DFT results

intermetallic CaRhCu [Imma, orthorhombic]; r²SCAN; ε_2 at 3 eV excluding the intraband (Drude) term: 9.8; ε_2 at 5 eV excluding the intraband (Drude) term: 5.1